Calculations on the oxygen-oxygen pair (O_P–O_P) in ZB InP (charge +1, spin 1/2, about Cs symmetry, nucleus: P with 4 In at 2.55 to 2.62 Å, 2.62 Å from the atom with the most spin, mean of 2 alike) with HSE06 (remark: this charge is never the stable one; the isotropic part lacks core polarization) yield a smallest-magnitude principal value of the ³¹P hyperfine tensor of 126 MHz, an intermediate-magnitude principal value of the ³¹P hyperfine tensor of 129 MHz and a largest-magnitude principal value of the ³¹P hyperfine tensor of 239 MHz.